Simulation summary

harmonic transition-state theory on rev-vdW-DF2 run on N₂H₄* → 2 NH₂* on O-precovered Mo(110) (10.7 O/nm²), 1.12 nm² cell (remark: this method missed its lab check on clean surfaces' barriers; the layer has a lower arrangement that the search missed) finished: log10(kf/s⁻¹) at 200 °C = 5.1, log10(kf/s⁻¹) at 300 °C = 6.5, log10(kf/s⁻¹) at 400 °C = 7.6, log10 kb (s⁻¹ per site, unit coverages) at 300 °C = -14.3
harmonic transition-state theory on r²SCAN+rVV10//rev-vdW-DF2 run on surface reaction Ir(CH₂CHCH₂)₂_ads → Ir(CH₂CHCH₂)_ads + CH₂CHCH₂_ads over Ir(111) (remark: the same calculation in rev-vdW-DF2 missed its lab check on barriers; the saddle is mainly another motion than the bond's breaking) finished: log10(kf/s⁻¹) at 200 °C = 6.4, log10(kf/s⁻¹) at 300 °C = 7.5, log10(kf/s⁻¹) at 400 °C = 8.3, log10 kb (s⁻¹ per site, unit coverages) at 300 °C = 4.5
harmonic transition-state theory on r²SCAN+rVV10//rev-vdW-DF2 run on elementary step H₂O* → OH* + H* on O-covered Rh(111) with 7.9 preadsorbed O atoms per nm², 1.01 nm² cell (remark: the same calculation in rev-vdW-DF2 missed its lab check on clean surfaces' barriers; the layer rearranges into a higher form than its reference, and a lower one may exist; the barrier may be too high, as the path starts above the reactants' lowest state; the search may have missed a lower arrangement of the layer; the slab's lower magnetic state isn't used) finished: log10(kf/s⁻¹) at 200 °C = -8.3, log10(kf/s⁻¹) at 300 °C = -4.6, log10(kf/s⁻¹) at 400 °C = -2.0, log10 kb (s⁻¹ per site, unit coverages) at 300 °C = 2.8
harmonic transition-state theory on RPBE//rev-vdW-DF2 run on elementary step CH₂C(CH)CH₂* → CH₂C(C)CH₂* + H* on β-Mo₂N(001) (Mo/N termination) (remark: the program warned about an electronic state) finished: log10(kf/s⁻¹) at 200 °C = 11.6, log10(kf/s⁻¹) at 300 °C = 11.8, log10(kf/s⁻¹) at 400 °C = 12.0, log10 kb (s⁻¹ per site, unit coverages) at 300 °C = 9.2
harmonic transition-state theory on rev-vdW-DF2 run on CH₂NH* → CH₂N* + H* on Si-terminated TiSi(210) (b < c < a) (remark: this method missed its lab check on barriers) finished: log10(kf/s⁻¹) at 200 °C = 6.3, log10(kf/s⁻¹) at 300 °C = 7.5, log10(kf/s⁻¹) at 400 °C = 8.4, log10 kb (s⁻¹ per site, unit coverages) at 300 °C = 3.4, log10 of the reaction probability per incident gas molecule at 300 °C = 0.0
harmonic transition-state theory on RPBE//rev-vdW-DF2 run on the reaction Ru(C6H6)(chd)* → Ru(cyclo[CH2CHCHCHCHCH])(C6H6)* + H* on Ru(0001) precovered with 7.5 NH per nm², 1.59 nm² cell, chd: 1,3-cyclohexadiene (remark: may be too fast, as any rise to the separated fragments isn't counted; the reactant is unbound in this method, so this means little) finished: log10(kf/s⁻¹) at 200 °C = -1.5, log10(kf/s⁻¹) at 300 °C = 1.0, log10(kf/s⁻¹) at 400 °C = 2.7
harmonic transition-state theory on rev-vdW-DF2 run on reaction Ni(tmeda)Cl2* + BH2* → Ni(tmeda)Cl* + BH2Cl* on Ni(111), tmeda: tetramethylethylenediamine (remark: this method missed its lab check on barriers; the path may rise further; the barrier may be far too high, as the path may not begin at the reactant's lowest pose; only an estimate, as no saddle converged) finished: log₁₀(k1/s⁻¹), forward step, per site with θ = 1 for each adsorbed reactant, T = 200 °C = 9.3, log₁₀(k1/s⁻¹), forward step, per site with θ = 1 for each adsorbed reactant, T = 300 °C = 9.8, log₁₀(k1/s⁻¹), forward step, per site with θ = 1 for each adsorbed reactant, T = 400 °C = 10.2, log10 kb (s⁻¹ per site, unit coverages) at 300 °C = 3.9
harmonic transition-state theory on rev-vdW-DF2 run on CH₃I(a) → CH₃(a) + I(a) on NiSi(111)-Ni/Si (remark: this method missed its lab check on barriers) finished: log10(kf/s⁻¹) at 200 °C = 6.0, log10(kf/s⁻¹) at 300 °C = 7.1, log10(kf/s⁻¹) at 400 °C = 7.9, log10 kb (s⁻¹ per site, unit coverages) at 300 °C = -11.4, log10 of the reaction probability per incident gas molecule at 300 °C = -2.8